Simulation summary

With r²SCAN with HSE06 band edges, we obtain for the H_i defect in zinc vanadium oxide Zn4V2O9 in P21, no. 4 (at the chemical potential limit most favorable to the defect) a defect formation energy at mid-gap of 0.03 eV.